First-principles data

compound; space group; case; functional; remark; result
transition state of the gas-phase oxidative addition RhCp(CO) + CH4 → RhH(CH3)Cp(CO); -; singlet path, step 2 of 2; ωB97X-D3(BJ); -; "C-H internuclear distance for the bond broken in going from reactants to products 1.49 Å; C–H Mayer BO (bond cleaved in the reaction) 0.37; rhodium–carbon distance for the bond that the reaction forms 2.17 Å; Rh-C Mayer bond order (bond formed by the reaction) 0.66; rhodium–hydrogen distance for the bond that the reaction forms 1.57 Å; Rh-H Mayer bond order (bond formed by the reaction) 0.61"
SiCl3I on Si-terminated RhSi(011) (MnP prototype, axes b < a < c); -; -; rev-vdW-DF2; -; "smallest bond length between I of the adsorbate and Rh of the surface 2.89 Å; longest Cl–Si bond in the adsorbed species 2.06 Å; Si–I bond length in the adsorbate 2.50 Å"
standard-density a-SiO2 network prepared by the bond-switch technique; -; one Kr atom, at one cell's lowest site, centred 3.2 Å from the nearest atom of the undisturbed glass, closest contact Kr to O 3.24 Å; rev-vdW-DF2 on r2SCAN+rVV10 geometries; "not checked against measurements; the glass is a bond-switching model"; energy of solution from the gas phase (negative if energetically favourable) -0.25 eV
bare W(110) vs. a-HfO2 (6.7 OH/nm²); -; "initial uptake of tetrakis(dimethylamido)hafnium after the inhibitor trimethylamine (100 Pa; a layer with a one-molecule gap in each cell wherever it stays), precursor at 10 Pa"; transition-state theory on r2SCAN+rVV10 (no better than guessing on published processes); "this method missed its lab check on sticking probabilities; first steps on ideal surfaces, not a film's selectivity; one patch of a glass that a learned potential made; this approach missed its lab check on selectivity"; "log10 of the W(110)/HfO2 uptake rate ratio at 150 °C -9.0; log10 of the W(110)/HfO2 uptake rate ratio at 250 °C -9.4; log10 of the W(110)/HfO2 uptake rate ratio at 350 °C -9.5"
amorphous InGaZnO4 quenched at 270 K/ps; -; "In atom (bonded to 6 O; 2.86 Å from the defect) at interstitial H (charge -1; as a hydroxyl; nearest metals Zn at 2.5 Å, Ga at 2.6 Å, Zn at 2.6 Å, Ga at 2.8 Å and In at 2.8 Å)"; HSE06 on r2SCAN geometries; "such values missed their lab check, which had only other elements; a learned potential made the glass; it may ionize in a larger cell; metals trap two of the electrons, and in HSE06 such forms are almost never as stable as charge +1; the sign means little, as η is near 1"; nuclear quadrupole interaction constant C_Q(¹¹⁵In) -172 MHz
gaseous RuBr4⁺; -; doublet, cation of: ruthenium tetrabromide; ωB97X-D3(BJ); -; "zero-point energy 0.107 eV; lowest normal-mode frequency (harmonic) 59 cm-1; highest harmonic frequency ω_max 383 cm-1"
the aqueous cleavage of the Si-Si bond of SiH2(OH)-SiH2CH3 (a cluster model of carbon-doped silicon) by water; -; 3 further explicit waters, in pure water, direct path with no adduct; B3LYP-D4/C-PCM; this method missed its lab check; ΔG at 25 °C from the lower to the upper of the two points defining the ωB97M-V barrier 142.3 kJ/mol
the reaction CH3OH* → CH3O* + H* on W(110); -; -; harmonic transition-state theory on optB88-vdW//rev-vdW-DF2; the same calculation in rev-vdW-DF2 missed its lab check on barriers; "log10 of the forward rate coefficient in s⁻¹ at 200 °C 10.3; log10 of the forward rate coefficient in s⁻¹ at 300 °C 10.7; log10 of the forward rate coefficient in s⁻¹ at 400 °C 11.0; common logarithm of the rate constant of the back reaction in s⁻¹ per site, at 300 °C and unit coverages -2.2; log10 of the reactive uptake coefficient per gas-surface collision at T = 300 °C 0.0"
B-doped wurtzite Al0.67Sc0.33N with B on 16.7% of cation sites; -; (0001) film at +2% biaxial strain, one quasi-random Al24Sc16B8N48 cell, uniform polarization reversal through the layered hexagonal structure; r2SCAN+rVV10; not checked against measurements; "polarization switching barrier 210.5 meV per formula unit; energy of the switched state relative to the initial state, with the dopant sites unchanged 56.1 meV per formula unit"
transition state for diffusion of H into the Si-terminated C54-TiSi2(111) surface; -; axes a < b < c, 1.5 H atoms/nm², between its most stable site up to 2.15 Å deep and that 2.15 to 4.3 Å deep; rev-vdW-DF2; the clean surface is partly reconstructed; "lower of the two H vibrational frequencies perpendicular to the path (host atoms fixed) 508 cm-1; H vibrational frequency (higher of two transverse modes, frozen lattice) 1573 cm-1"
Si substituting for Ni at the metastable form of the coincidence interface of Si-terminated NiSi2(111) with O-terminated α-quartz SiO2(0001); -; one antisite atom per 0.88 nm², matched at 7:4 surface cells, rotated by 19.1°, SiO2 strained by 2.4% and 2.4%; RPBE; "the same calculation in r2SCAN missed its lab check; an idealized interface, with no sites tried inside the SiO2; the partner has distorted; the clean interface may be only metastable; the fracture surfaces are metastable; the conductor would break within itself first; the bare oxygen-rich face may have a lower form"; Rice–Wang change in the work of separation per antisite atom on the NiSi2 fracture surface (negative if embrittling) -0.89 eV
bare Ru(0001) surface; -; ordered monolayer of the thiol C11H22S (R-SH → RS* + ½ H2, R = undec-10-enyl); rev-vdW-DF2; this kind of calculation missed its lab check; packing density with the lowest energy per molecule among 3.97, 4.54 and 5.29 3.97 molecules/nm²
otherwise clean Si0.5Ge0.5(001)-2×1, strained to the lattice of Si (−2.0%); -; "reaction PH* → P* + H* (decomposition of an adsorbed fragment; the group's H moves to a surface Ge atom that is bonded to its site) bridging neighbouring atoms of two dimers in one row (Si and Si), 2.36 nm² cell"; transition-state theory on rev-vdW-DF2//r2SCAN+rVV10; "r2SCAN+rVV10 missed its lab check on barriers; one random arrangement of the alloy; the reference surface relaxed to a lower form"; "decadic logarithm of the kinetic constant for passing over the barrier, k in s⁻¹, at 400 °C 4.5; decadic logarithm of the kinetic constant for passing over the barrier, k in s⁻¹, at 600 °C 6.5; decadic logarithm of the kinetic constant for passing over the barrier, k in s⁻¹, at 800 °C 7.7; decadic logarithm of the kinetic constant for passing over the barrier, k in s⁻¹, at 1000 °C 8.5"
interstitial O near the Si4O5N2/Si(001) interface; -; 0.5 Å into the Si from interface 2, bonded to 2 Si at charge 0; HISS; "one site in one model; shallow levels aren't counted"; q for all EF within the Si band gap 0.00 e
the reaction Al(CH3CH(CH2)CH3)2(acac)* → Al(CH3CH(CH2)CH3)(acac)* + CH3CH(CH2)CH3* on Al/Rh-terminated RhAl(110); -; acac: acetylacetonate; RPBE//rev-vdW-DF2; only an estimate, as no saddle converged; apparent activation energy relative to the gas-phase reactant 1.61 eV
[Ti(C10H12N2O8)(H2O)] in water; -; "pentagonal bipyramidal, singlet, ligand bound by 2 amine N and 4 carboxyl O; ligand, in any protonation state: ethylenediaminetetraacetate"; B3LYP-D4/C-PCM with 12 explicit outer waters; -; "mean length of the Ti–O bonds to the ligand's carboxyl donors 1.970 Å; average Ti–N(amine) bond length 2.354 Å; average Ti–OH₂ bond length 2.010 Å; nHB donated to outer-shell waters 2; number of H-bonds accepted from outer-shell waters 6"
amorphous In-Ga-Zn oxide (In:Ga:Zn = 4:1:1); -; "O atom (bonded to 3 In; to 4 In without the defect; 2.93 Å from the defect) at an O vacancy holding one H (charge +1; as H on metal; the missing O was bonded to 2 In and 1 Ga; nearest metals In at 2.0 Å, In at 2.2 Å, Ga at 2.9 Å, In at 3.3 Å and In at 3.9 Å)"; LAK on r2SCAN geometries; "such values missed their lab check; a learned potential made the glass; includes a lasting rearrangement of the glass"; electric quadrupole coupling constant C_Q of the O-17 nucleus 3.65 MHz
bare W(110) versus amorphous Si3N4 with 4.3 NH2 and 4.3 NH per nm²; -; "initial uptake of MoCl5 after the inhibitor (dimethylamino)dimethyl(octyl)silane (100 Pa; a full layer wherever it stays), precursor at 10 Pa"; transition-state theory on optB88-vdW//r2SCAN+rVV10 (no better than guessing on published processes); "r2SCAN+rVV10 missed its lab check on sticking probabilities; first steps on ideal surfaces, not a film's selectivity; one patch of a glass that a learned potential made; the slab has a lower form; this approach missed its lab check on selectivity; uptake on Si3N4 may be too high; uptake on W(110) may be too high"; log10 of the W(110)/Si3N4 uptake rate ratio at 250 °C 0.0
diamond cubic Si; Fd-3m, no. 227; interstitial boron (B_i), in its lowest form at each charge; r²SCAN; -; "ΔV_rel (q = +1, EF = EV) -3.6 Å³; relaxation volume ΔV_rel of the +1 charge state, Fermi energy at the conduction band edge -6.4 Å³; change in formation energy per unit tensile biaxial strain in the (001) plane for charge state +1 with the Fermi level at the valence band maximum 27 meV/%; strain sensitivity of the defect formation energy under [110] uniaxial tensile stress, signed minimum over orientations (q = +1, Fermi level at VBM) 4 meV/%; max ∂E_form/∂ε for [110] uniaxial stress, tension positive, maximum taken over orientations, charge state q = +1, εF = VBM 22 meV/%"
clean NiSi(010) (Pnma setting, b the shortest axis); -; "S atom (in F3S; bonded to 3 F, and to Ni of the surface) of reacted SF6 (split into F3S (on Ni) and 3 × F (on Si)), coverage 0.89 per nm²"; r2SCAN+rVV10; "the thin slab distorts; the surface is metastable, as it has a lower form; other products may be lower"; "distance from S to its nearest bonded F neighbour 1.57 Å; longest S–F bond length 1.59 Å; S–Ni(surf) bond length 1.94 Å; perpendicular height above the outermost heavy atom of the adsorbate-free substrate 2.2 Å"
CO/GaN(0001) with NH2 and NH3 on the top-layer Ga atoms in a 3:1 ratio; -; coverage 0.95 per nm², intact; r2SCAN+rVV10; "not checked against measurements; the slab has an unscreened polarization field"; E_slab+ads − E_slab − E_ads,free -0.14 eV
gas-phase ion-pair formation e⁻ + TaEt → Ta⁺ + C2H5⁻ + e⁻; -; -; ωB97M-V//ωB97X-D3(BJ); "not checked against measurements; an atom's spin-orbit lowering may be too small"; 0 K thermochemical threshold energy 10.21 eV
conversion of [Ni(H2O)6]²⁺ to [Ni(C2H6O2)(H2O)4]²⁺ in water with uptake of one C2H6O2 and loss of 2 H2O; -; ligand, in any protonation state: ethylene glycol; LC-ωPBE-D3(BJ)/SMD//B3LYP-D4 with no outer waters; "the same calculation in ωB97M-V/SMD missed its lab check; the method's mean absolute error on like measurements is 8.8 log units"; lg K for complex formation at 25 °C 1.9
the gas-phase dissociative electron attachment e⁻ + AgBr → Ag + Br⁻; -; -; PBE0-D3(BJ)//ωB97X-D3(BJ); not checked against measurements; 0 K thermochemical threshold energy -0.51 eV
m-HfO2; -; strontium at the hafnium position (SrHf), net spin 2 μB at charge +2 and 1 μB at charge +1, in a metastable form at charge +2; HSE06; the host itself traps this carrier about as well; "(2+/1+) level relative to the valence band maximum 0.26 eV; (2+/1+) level's depth below the conduction band minimum 5.46 eV"
intermediate in the aqueous cleavage of the Si-C bond of Si(OSiH3)2(OH)-CH3 (a cluster model of a low-k organosilicate) by F⁻; -; "3 further explicit waters, etchant at 1 mol/L, associative path; at this point: adduct"; ωB97M-V/SMD//B3LYP-D4; -; "WBI of the Si–C bond to the leaving group 0.76; IAO charge on the central Si atom 1.81 e; IAO charge q(C) of the leaving atom -0.92 e; new-bond Si–F Wiberg index 0.44"
Ge(100)-(2×1):H with one H per dimer Ge; -; ordered monolayer of the alkene C20H40 (Ge-H* + R-CH=CH2 → Ge-CH2CH2R*, R = octadecyl), 3.13 molecules per nm², 1 per cell; BEEF-vdW on rev-vdW-DF2 geometries; "this kind of calculation missed its lab check; such changes were mostly too negative"; WF shift vs. uncoated substrate (flat-band vacuum-level step) -0.70 eV
gas-phase reaction MoCl5 + cyclo[CH2SiH2CH2SiH2] → Mo(CH2SiH2CH2SiH2Cl)Cl4; -; "second reactant: a molecular model of a carbosilane ring of two Si; surface modeled: a low-k organosilicate"; PBE0-D3(BJ)//ωB97X-D3(BJ) (ωB97X-V for some structures); not checked against measurements; enthalpy barrier at 298 K with respect to the free reactants on the doublet potential energy surface 69.1 kJ/mol
isolated neutral Br–Ba diatomic system; -; lowest electronic state found, spin-unrestricted; scalar-relativistic r2SCAN; -; "⟨S**2⟩ at r = 0.3 Å 0.76; ⟨S**2⟩ at r = 0.35 Å 0.75; ⟨S**2⟩ at r = 0.4 Å 0.76; ⟨S**2⟩ at r = 0.45 Å 0.75; ⟨S**2⟩ at r = 0.5 Å 0.75; ⟨S**2⟩ at r = 0.6 Å 8.76"
interstitial N at the Σ3 (111)[1-10] symmetric tilt grain boundary in CsCl-type RuAl; -; 1.62 solute atoms per nm²; GGA-PBEsol; "not checked against measurements; the solute's site lies off the boundary plane"; segregation energy from the same sort of site in bulk RuAl (negative if bound) at the most stable site 0.20 eV
elementary step AlHCl2* + * → AlCl2* + H* on Mo(110); -; -; rev-vdW-DF2; this method puts whole depositions too far uphill; ΔrE for separately adsorbed species -0.24 eV
Ir adatom on Zn/Ir(111) at a precoverage of 9.7 Zn per nm²; -; 1.03 nm² cell; rev-vdW-DF2; this method missed its lab check on clean surfaces; "formation energy relative to Ir(s) 0.87 eV; ΔΔE_ads vs. clean surface (positive = weaker binding) -0.96 eV"